DFT results

Formula & Space group & System & Functional & Remark & Result \\
\hline
PtSiS & P213 & - & r2SCAN+rVV10 & - & crystal density 8.72 g/cm3; energy relative to competing phases 36 meV/atom; cohesive energy (E$_{coh}$) 5.47 eV/atom \\
orthorhombic Pt$_2$Sb(110) & Pnma, orthorhombic & - & r2SCAN & - & work function 4.60 eV \\
triclinic NiMnAl$_2$O$_6$(11$\bar{1}$) & P$\bar{1}$, triclinic & - & r2SCAN+U & - & surface energy γ 1.60 J/m² \\
BaPbSe2 & C2/c & - & r2SCAN & - & crystal density 6.11 g/cm3; energy relative to competing phases 11 meV/atom; cohesive energy (E$_{coh}$) 4.00 eV/atom \\
rhombohedral Te$_4$O$_9$ & R$\bar{3}$, rhombohedral & Sb on the Te site & r2SCAN+rVV10, against HSE06's band edges & - & deepest defect level measured from the nearest band edge 1.65 eV; donor ionization energy 2.01 eV; dopant acceptor level above the VBM 1.65 eV \\
orthorhombic CsCuSnS$_3$ & P222$_1$, orthorhombic & - & r2SCAN+rVV10, for its lowest face & - & γ$_s$ 0.33 J/m²; surface ionization energy 4.42 eV \\
hexagonal Zr$_4$Mn$_3$Fe$_3$Ni$_2$ & P6$_3$/mmc, hexagonal & - & r2SCAN & the magnetic order is undecided & magnetic moment per atom 0.71 Bohr magnetons per atom \\
cubic Ba$_2$RuO$_6$ & Fm$\bar{3}$m, cubic & - & r2SCAN & - & shear modulus 25 GPa; E 66 GPa \\
double perovskite Ba$_2$MgMoO$_6$(110) & - & - & r2SCAN+rVV10 & - & ionization potential (IP) 5.64 eV \\
tetragonal TcGa2Al(111) slab & P42/mnm & - & PET-MAD, on structures that it relaxed and DFT didn't & on (111), C next to Al and Tc, H to Tc & co-adsorption energy of neighbouring CH$_4$ fragments from a machine-learning interatomic potential at its own optimised geometries -0.24 eV \\
monoclinic BiMg$_2$ScMo$_6$O$_{24}$ & Pc, monoclinic & - & r2SCAN & - & ΔE$_f$ -2.23 eV/atom \\
triclinic FeAlSi$_4$O$_{11}$ & P1, triclinic & - & r2SCAN+U & - & computed min. direct gap 3.22 eV \\
tetragonal CuTcO$_4$ & I4$_1$/a, tetragonal & - & r2SCAN & - & computed electronic band gap 0.15 eV \\
monoclinic monocalcium aluminate (CaAl$_2$O$_4$) & P2$_1$/m, monoclinic & (101) surface plane & r2SCAN & - & surface energy γ 1.38 J/m² \\
triclinic SrMg$_{15}$As$_8$N$_{24}$ & P1, triclinic & ISPIN = 1 & r2SCANh & - & computed electronic band gap 3.90 eV \\
hexagonal niobium monotelluride (NbTe) & P6$_3$/m, hexagonal & - & r2SCAN & - & ΔE$_f$ -0.31 eV/atom \\